DFT results

[HSE06 hybrid DFT] corundum (Al2O3), vanadium substituting for aluminum, most stable configuration of each charge state (remark: the supercell may bias an open shell's anisotropy; not checked against measurements): slope of the formation energy with tensile biaxial strain in the (001) plane (charge +1, Fermi level at the valence band top) = 11 meV/%, slope of the formation energy with tensile strain under uniaxial stress along [100] (charge +1, Fermi level at the valence band top, minimum over orientations) = -11 meV/%, slope of the formation energy with tensile strain under uniaxial stress along [100] (charge +1, Fermi level at the valence band top, maximum over orientations) = 22 meV/%